DFT results

1. monoclinic calcium pyrotantalate [No. 12]: mBJ computed minimum direct energy gap 6.035 eV
2. rhombohedral P₂Te₂S [No. 166]: rVV10 (remark: doubtful) computed minimum direct energy gap 0.479 eV
3. monoclinic AgSbO₂ [No. 15]: HSE06 computed minimum direct energy gap 2.405 eV
4. tetragonal SrPdTe [No. 109]: HSE06 computed minimum direct energy gap 0.997 eV
5. SnC [P3m1]: HSE06 computed minimum direct energy gap 1.671 eV
6. 2H delafossite cuprous aluminate: MS-B86bl computed minimum direct energy gap 2.572 eV
7. monoclinic AgZnSO₄F [No. 15]: evGW@r2SCAN computed minimum direct energy gap 6.374 eV
8. monoclinic BeCdSe₂ [No. 8], -2.25% biaxial strain parallel to (010): PBEsol computed minimum direct energy gap 1.736 eV
9. LiNbO3-type zinc metatitanate [No. 161], -3% uniaxial deformation along [0001]: HSE06 computed minimum direct energy gap 4.652 eV [measured: unstrained ZnTiO3 (R-3): band gap 3.1 eV]
10. trigonal Cd₄SSeTe₂ [No. 156]: LDA (remark: doubtful: the gap is so narrow that the bands may be crossed or inverted) computed minimum direct energy gap 0.032 eV
11. Sc3Ga2N5 [R-3m], on the lattice of Sc3In2N5: r2SCAN0 computed minimum direct energy gap 3.817 eV
12. tetragonal Cs₂Mg₂PSb [No. 99]: TASK computed minimum direct energy gap 2.524 eV
13. monoclinic Ba₂Bi₂O₂S₃ [No. 12]: HSE06 computed minimum direct energy gap 2.332 eV
14. trigonal MgCdBe₄Te₆ [No. 156]: optB88-vdW computed minimum direct energy gap 1.744 eV
15. zinc-blende cadmium selenide: PBE0 computed minimum direct energy gap 1.887 eV [measured: band gap 1.7 eV (zincblende, 300 K)]
16. RbRhSe2 [R3m], on the lattice of RbRhS2: DD-r2SCANH computed minimum direct energy gap 1.846 eV